Calculated properties

1. RhCuAl2 (space group P4/mmm, no. 123): r2SCAN (remark: without LO-TO splitting) highest zone-center phonon frequency 336 cm-1